## GaAl₂N₃ (space group P-3m1, #164)
PBE results
volume: 8.9 Å³/atom